Simulation summary

Within DFT (PBE), La4BiSb (space group No. 42) is found to have a computed band gap of 0.00 eV.